Q: What does RPBE//rev-vdW-DF2 give for the reaction Ir(EtCp)(CO)2* → Ir(CO)2* + (EtCp)* on Ir(111) precovered with 5.6 NH per nm² (1.61 nm² cell) (remark: the layer rearranges into a higher form than its reference, and a lower one may exist; an adsorbate's ring lies on the surface, and has nearly left its metal; the layer has a lower arrangement that the search missed; the barrier may be too high, as the path starts above the reactants' lowest state; the search may have missed a lower arrangement of the layer; no saddle, and the path may rise further)?
A: The barrier along the proposed path, relative to the adsorbed reactant is 0.61 eV.

Q: What does HSE06 on r2SCAN geometries give for an O atom (bonded to 4 In; 2.89 Å from the defect) at an O vacancy holding one H (charge +1; as H on metal; the missing O was bonded to 3 In; nearest metals In at 1.9 Å, In at 2.0 Å, In at 2.1 Å, In at 3.6 Å and In at 3.7 Å) in amorphous In-Zn-O with In:Zn = 5:1 (remark: such values missed their lab check; a learned potential made the glass)?
A: The ¹⁷O quadrupolar coupling constant C_Q is 5.07 MHz.

Task: estimate the HSE06 ΔSCF on r2SCAN+rVV10 geometries result for a surface O atom (bonded to H and 2 Hf; 0.4 Å below the adsorbate-free surface's top heavy atom) beside reacted MeOH (split into CH3O (on Hf) and H (on O)) on bare a-HfO2 surface (coverage 0.84 per nm²) (remark: its lab check passed, but had no case like this; one small patch, and a learned potential made the glass; other products may be lower).
Answer: O 1s core ionization energy (relative to the vacuum level of the surface with no adsorbate, calibrated using one experimental peak) 537.27 eV and oxygen 1s core-electron binding energy shift (ΔCEBE) from the same level in the substrate 1.65 eV

Q: What does r2SCAN+rVV10//rev-vdW-DF2 give for the reaction Co(tmeda)* → Co(CH3N(CH2)CH2CH2N(CH3)CH3)* + H* on Co/Si-terminated CoSi2(110) (tmeda: tetramethylethylenediamine) (remark: this method puts whole depositions too far uphill)?
A: The ΔE_rxn (species adsorbed separately) is -0.25 eV.

Task: estimate the HSE06 ΔSCF result for a Ge atom (bonded to 1 H at 1.68 Å and 3 Si at 2.36 to 2.38 Å; bonded to the added H; 7.5 Å into the Si0.5Ge0.5 from the other interface) at interstitial H (charge +1; 8.3 Å into the Si0.5Ge0.5 from the interface) in a stack of heteroepitaxial Si0.5Ge0.5 on Si(001) constrained to the substrate's in-plane lattice constant (remark: atoms' shifts narrowly missed their lab check; one small model of the interface).
Answer: ΔE_B(Ge 2p) relative to the same atom in the defect-free system 1.00 eV

Task: estimate the RPBE on r2SCAN+rVV10 geometries result for single Ca atom on freestanding 1H-MoTe2 monolayer with an Te divacancy formed by removing the top and bottom Te atoms of one column (remark: the same calculation in r2SCAN+rVV10 missed its lab check).
Answer: E_bind at the most favourable binding site, free-atom reference, positive when bound 2.43 eV, penetration transition-state energy vs. free atom -1.24 eV, ΔE_min (ref. adatom on pristine sheet) -1.97 eV and energy at the through-sheet saddle point with respect to an adatom on the defect-free sheet -0.78 eV

Q: What does optB88-vdW//rev-vdW-DF2 give for the reaction RhCp(CO)2* → RhCp(CO)* + CO* on Rh(211) precovered with 7.9 O per nm² (1.78 nm² cell) (remark: the same calculation in rev-vdW-DF2 missed its lab check on clean surfaces' barriers; the layer rearranges into a higher form than its reference, and a lower one may exist; an adsorbate's ring lies on the surface, and has nearly left its metal; the barrier may be too high, as the path starts above the reactants' lowest state)?
A: The activation energy from the adsorbed reactant is 0.58 eV.

Q: What does RPBE on rescaled r2SCAN geometries give for an additional He atom in a-Ta2N (in one cell, at the highest saddle of the easiest endless path, with nearby atoms Ta 1.82, Ta 2.05, Ta 2.19 Å away, without zero-point energy) (remark: not checked against measurements; one hop may have a higher saddle; for H in metallic glasses such barriers are mostly above the measured ones; a learned potential made the glass)?
A: The activation energy for permeation per atom, referenced to gaseous He is 4.16 eV.

Task: estimate the binary-encounter-Bethe (BEB) theory on G0W0 levels//ωB97X-D3(BJ) result for gaseous Ni(OH)(acac) (name: (acetylacetonato)(hydroxo)nickel) (remark: not checked against measurements).
Answer: σ_ion (total, electron impact, 70 eV) 20.0 Å², σ_ion (total, electron impact, 100 eV) 20.4 Å², σ_ion (total, electron impact, 200 eV) 17.5 Å², σ_ion (total, electron impact, 500 eV) 11.1 Å² and σ_ion (total, electron impact, 1000 eV) 6.99 Å²

Task: estimate the PBEsol on HSE06 geometries result for fluorine replacing oxygen paired with hafnium replacing yttrium (F_O–Hf_Y) in bixbyite yttrium sesquioxide (charge -1, spin 1/2, on the Y site with 6 O at a mean 2.28 Å, about C1 symmetry, nucleus: F with 3 Y at 2.26 to 2.38 Å, part of the defect, 2.32 Å from the atom with the most spin) (remark: in a test radical the isotropic part was over 25% off the all-electron value).
Answer: isotropic ¹⁹F hyperfine coupling constant 12.0 MHz and ¹⁹F axial hyperfine parameter (A∥ − a_iso)/2 2.61 MHz

Q: What does r2SCAN give for fluorine replacing oxygen paired with the oxygen vacancy (F_O–V_O) in α-aluminum(III) oxide (net spin 0 μB at charge +3 and 1 μB at charge +2, in a metastable form at charge +2) (remark: the pair isn't bound at some charges; this method missed its lab check)?
A: The (+3/+2) CTL above the VBM is 2.83 eV and the (+3/+2) CTL below the CBM is 4.32 eV.

Task: estimate the TASK result for V_Ga near the interface of SiO2 with the (1-100) face of GaN (3.4 Å into the GaN from interface 2, at a site bonded to 4 N) (remark: one site in one model; one charge is only metastable; the defect moves or rebonds away from this site; not converged with the cell's size; the same calculation in HSE06 missed its lab check).
Answer: +4/+3 trap level above the GaN valence band edge -0.33 eV

Task: estimate the rev-vdW-DF2 result for AlH(CH3) on Al/Sc-terminated Al3Sc(111) in the presence of preadsorbed chlorine (8.6 × 10¹⁴ atoms/cm²) (1.16 nm² cell) (remark: this method missed its lab check on clean surfaces; an adsorbed state may be short-lived).
Answer: formation energy referenced to solid aluminum and CH4 gas -0.04 eV

Q: What does r2SCAN on HSE06 geometries give for Al on Ge's site next to N on O's site in rutile GeO2 in P42/mnm (charge +1, spin 1/2, about C1 symmetry, nucleus: Al with 5 O at 1.76 to 1.97 Å and 1 N at 1.89 Å, part of the defect, 1.89 Å from the atom with the most spin) (remark: this charge is never the stable one; the isotropic part lacks core polarization)?
A: The ²⁷Al Fermi contact coupling A_iso is -14.7 MHz and the ²⁷Al dipolar hyperfine coupling b (A_∥ = a_iso + 2b) is 1.73 MHz.

Q: What does r2SCAN+rVV10 give for a shorted capacitor of polar (Pca21) ZrO2 (001) between Ti-ended TiN(111) electrodes (8 cation planes thick, rock-salt TiN strained to fit the film, abrupt single-domain model, polarization counted from cubic fluorite, with 1/2 O removed and 1/2 F added for each outermost cation at its top interface, polarized away from the top interface) (remark: not checked against measurements; a band edge is near the Fermi level in r2SCAN+rVV10, so carriers may spill into the film)?
A: The zero-field OOP polarization of the mid-film geometry (ref. cubic fluorite) is 47.5 μC/cm2 and the electric displacement field (D) at the film midplane is 46.1 μC/cm2.

Task: estimate the HISS result for interstitial hydrogen close to the interface of a-Al2O3 on 1L MoS2 (0.4 Å into the monolayer MoS2 from interface 2, bonded to 1 O at charge +1, bonded to 1 Al at charge -1, Fermi level at the VBM of monolayer MoS2, against H2 molecules) (remark: one site in one model; its depth differs with its charge; not checked against measurements).
Answer: formation energy of the defect with charge q = +1 -2.16 eV

Task: estimate the PBEsol ΔSCF on r2SCAN geometries result for a Hf atom (bonded to 6 O at 2.05 to 2.23 Å and 1 N at 2.17 Å; bonded to the added N; 2.7 Å into the monoclinic HfO2(001) from the electrode's outer plane) at interstitial N (1.4 Å outside the electrode's outer plane) in a stack of m-phase HfO2(001) film between TiN(111) contacts (remark: atoms' shifts narrowly missed their lab check; one small model of the interface; without the defect, a final state screened by an electron from the metal, up to 1 eV under the poorly screened one; a final state screened by an electron from the metal, up to 1 eV under the poorly screened one; the frozen core made Hf's shifts 21% too large in test molecules).
Answer: ΔE_B(Hf 4f) relative to the same atom in the defect-free system 0.23 eV, contribution of initial-state effects to the hafnium 4f XPS shift compared with the same atom without the defect 0.10 eV and final-state relaxation contribution to the Hf 4f BE shift vs. the same atom with no defect 0.13 eV

Q: What does HSE06-D3(BJ)//r2SCAN+rVV10 give for the reaction NH3(g) + H* → NH2* + H2(g) (exchange with a surface group; the molecule's H atom bonds to the surface group's H atom, and the rest of the molecule stays on the surface) at a surface In atom on otherwise clean InN(11-20) (1.40 nm² cell) (remark: not checked against measurements)?
A: The E_ads of the unreacted molecule (negative = bound) is -1.67 eV, the E_rxn (separated products vs. separated reactants) is 0.20 eV, the ΔE_rxn from the separated reactants to the adsorbed products, prior to desorption is 0.01 eV and the desorption energy of the gaseous product is 0.19 eV.

Q: What does HSE06 on r2SCAN geometries give for an H atom (neighbours Zn at 1.76 Å (which has 4 O), In at 1.91 Å (4 O); nearest O at 2.54 and 2.68 Å) at an O vacancy holding one H (charge -1; as H on metal; the missing O was bonded to 2 In and 2 Zn; nearest metals Zn at 1.9 Å, In at 1.9 Å, Zn at 2.4 Å, In at 2.6 Å and Zn at 3.0 Å) in amorphous In-Zn oxide (In:Zn = 1:2) (remark: such values missed their lab check, which had only other elements; a learned potential made the glass; it may ionize in a larger cell; metals trap two of the electrons, and in HSE06 such forms are almost never as stable as charge +1)?
A: The ²H quadrupolar coupling constant (C_Q) is 0.036 MHz and the η (EFG) is 0.82.

Q: What does LDA give for zinc blende GaN with Li on 4.17% of the cation sites and P on 4.17% of the cation sites (stress-free, one quasi-random Ga44Li2P2N48 cell) (remark: not checked against measurements)?
A: The total energy difference with respect to the wurtzite phase is 34.7 meV per formula unit.

Task: estimate the r2SCAN result for an O atom (bonded to 2 Ga and 1 Zn; 3.50 Å from the defect) at interstitial H (charge -1; as a hydroxyl; nearest metals Ga at 2.5 Å, In at 2.7 Å, Ga at 2.9 Å, In at 2.9 Å and Ga at 3.1 Å) in amorphous In-Ga-Zn-O (In:Ga:Zn = 2:3:1) (remark: such values missed their lab check; a learned potential made the glass; metals trap two of the electrons, and in HSE06 such forms are almost never as stable as charge +1).
Answer: ¹⁷O quadrupolar coupling constant C_Q 6.15 MHz and η (EFG) 0.56

Task: estimate the PBEsol on HSE06 geometries result for an O vacancy with added 2 F (charge 0; 1.5 Å into the amorphous Si4O5N2 from the interface; nearest its centre are Si at 1.2 Å, F at 1.4 Å and O at 1.6 Å) in a stack of Si4O5N2 on Si(001) (remark: atoms' shifts narrowly missed their lab check; one small model of the interface).
Answer: defect-induced Si 2p core-level binding-energy shift without final-state effects, for an individual atom 3.2 Å from the defect centre -0.04 eV, defect-induced O 1s core-level binding-energy shift without final-state effects, for an individual atom 3.4 Å from the defect centre -0.05 eV, defect-induced Si 2p core-level binding-energy shift without final-state effects, for an individual atom 3.5 Å from the defect centre -0.09 eV, defect-induced N 1s core-level binding-energy shift without final-state effects, for an individual atom 3.8 Å from the defect centre 0.04 eV, defect-induced Si 2p core-level binding-energy shift without final-state effects, for an individual atom 4.1 Å from the defect centre 0.04 eV and defect-induced O 1s core-level binding-energy shift without final-state effects, for an individual atom 4.1 Å from the defect centre -0.02 eV

Q: What does ωB97M-V/SMD//B3LYP-D4 give for the aqueous cleavage of the Ge-Si bond of GeH2(SiH3)-SiH3 (a cluster model of SiGe) by water (4 further explicit waters, in pure water, direct path with no adduct) (remark: this method missed its lab check; a structure keeps a stray imaginary mode; ωB97M-V's barriers for Ge and SiGe are far above those from measured etch rates)?
A: The Δ‡G at 25 °C (greatest increase from the reactants or any preceding local minimum) is 196.8 kJ mol⁻¹ and the base-10 logarithm of the per-bond Eyring rate (s⁻¹) in neat water at 25 °C is -21.7.

Task: estimate the rev-vdW-DF2 result for the reaction O2* → 2 O* on Si/Ti-terminated C54-TiSi2(131) (axes a < b < c) (remark: this method missed its lab check; it probably has a faster way to split; no saddle, as the path falls straight to the products; the top lies below the separated reactants or products).
Answer: barrier along the proposed path, relative to the adsorbed reactant -0.03 eV and peak energy of the proposed reaction pathway with respect to the gaseous reactant -3.23 eV

Task: estimate the r2SCAN+rVV10 result for the reaction La-O + HCl → La-Cl + H-O of one molecule with one La-O bond in vitreous La2Si2O7 (at one 2.46 Å bond picked as typical, with the attacked La bonded to 6 O, and the leaving O to 1 Si and 2 La at angles of 120° and 132° to the bond) (remark: this method missed its lab check on reaction energies; a learned potential made the glass; other bonds change too; the search is unsure in glasses with a metal; the molecule falls apart with no barrier).
Answer: energy of reaction from the separated gas molecule and glass, negative when energetically favored -0.15 eV

Task: estimate the optB88-vdW on rev-vdW-DF2 geometries result for an ordered monolayer of the phosphonic acid C11H26NO3P (R-PO(OH)2 → RPO3H* + H*, R = 11-aminoundecyl, H* on a surface anion) on rutile TiO2, clean (110) surface (5.23 molecules per nm², 2 per cell) (remark: not checked against measurements; sensitive to the slab's thickness; not every molecule is bonded to the surface; protons moved, so the layer isn't quite the equation's product).
Answer: monolayer formation energy per molecule from the uncoated substrate and the vapor (negative values favorable) -3.38 eV

Q: What does ωB97M-V/SMD//B3LYP-D4 give for the aqueous cleavage of the Ge-Si bond of GeH(OH)2-SiH3 (a cluster model of SiGe) by water (helped by NH3) (3 further explicit waters, etchant at 1 mol/L, associative path) (remark: this method missed its lab check; ωB97M-V's barriers for Ge and SiGe are far above those from measured etch rates)?
A: The contribution of the gas-phase electronic energy to Δ‡G at T = 25 °C is 63.5 kJ mol⁻¹, the implicit solvation contribution to the free energy barrier at 25 °C is -10.5 kJ mol⁻¹, the zero-point energy contribution to the Gibbs free energy of activation at 25 °C is 10.2 kJ mol⁻¹, the thermal enthalpy term ΔH‡_therm of the Gibbs energy of activation at 25 °C is -3.0 kJ mol⁻¹ and the −TΔS‡ at 25 °C is 59.4 kJ mol⁻¹.

Task: estimate the HSE06 result for Mg on Si's site next to Mg on Si's site in 4H-SiC in P63mc (on the hexagonal site of Si and the quasi-cubic site of Si, net spin 2 μB at charge 0 and 3 μB at charge -1, in a metastable form at charge 0) (remark: may be a broken-symmetry spin state; the spin is unsure; such barriers missed their lab check, and real ones can be far lower).
Answer: ΔE_b for h⁺ capture (Marcus), initial charge state -1 0.09 eV

Q: What does r2SCAN on HSE06 geometries give for fluorine replacing nitrogen paired with iron replacing gallium (F_N–Fe_Ga) in α-gallium mononitride (charge +1, spin 2, about Cs symmetry)?
A: The N↑ − N↓ summed over all F atoms is 0.00 electrons, the N↑ − N↓ summed over all Fe atoms is 3.56 electrons, the N↑ − N↓ summed over all Ga atoms is 0.06 electrons and the N↑ − N↓ summed over all N atoms is 0.38 electrons.

Task: estimate the HSE06 result for manganese replacing aluminum (Mn_Al) in wurtzite aluminium nitride (charge +1, spin 3/2, about Cs symmetry, nucleus: Mn with 4 N at 1.87 to 1.90 Å, part of the defect and with the most spin) (remark: transition-metal guests' couplings missed their lab check; the orbital term is left out, and may be large).
Answer: manganese-55 hyperfine tensor eigenvalue closest to zero -55.1 MHz, ⁵⁵Mn A-tensor principal component (middle by magnitude) -71.6 MHz, ⁵⁵Mn principal hyperfine coupling constant (largest in magnitude) -140 MHz and core-polarization (CP) term of the ⁵⁵Mn isotropic HFCC -251 MHz

Q: What does RPBE ΔSCF on r2SCAN+rVV10 geometries give for an O atom (in C5H7CuO2; bonded to C and Cu, and to W of the surface) of the adsorbed product of the step Cu(acac)2 → Cu(acac)* + acac* on bare W(110) (coverage 0.88 per nm²) (remark: not checked against measurements; the product may have lower forms)?
A: The work-function-corrected O 1s binding energy shift vs. O with 2 bonded H neighbours in H2O vapour (Φ of the adsorbate-free surface added) is -4.38 eV.

Task: estimate the r2SCAN result for N_O near the a-HfO2/a-InGaZn4O7 interface (6.5 Å into the amorphous InGaZn4O7 from interface 2, at a site bonded to 1 Ga + 1 In + 2 Zn) (remark: one site in one model; one charge is only metastable; the glass itself may hold the carrier; includes a wider rearrangement of the stack; not converged with the cell's size; an unsure charge correction; the same calculation in HSE06 missed its lab check).
Answer: trap energy E_T − E_V for the +5/+4 transition, with respect to the a-InGaZn4O7 valence band 1.42 eV